{"formula": "(101) surface of α-cristobalite SiO2 with 4.9 Q³ silanols per nm²", "case": "reaction La-O-H* + AlMe3 → La-O-AlMe2* + CH4 (next cycle's ligand exchange; following O-H* + LaCp3 → O-La(C5H5)2* + CpH and then O-La(C5H5)2* + H2O → O-La(C5H5)(OH)* + CpH and then O-La(C5H5)(OH)* + H2O → O-La(OH)2* + CpH; the grafted La is bonded to two O and two OH of the surface), 1.63 nm² cell", "xc": "r2SCAN+rVV10", "remark": "the starting surface has a lower form; charges from the smooth valence density", "Bader charge Q_B (reacting O, TS) [e]": -1.43, "Bader charge Q_B (reacting H, TS) [e]": 0.43, "Bader charge Q_B (reacting Al, TS) [e]": 2.34, "Bader charge Q_B (reacting C, TS) [e]": -0.59}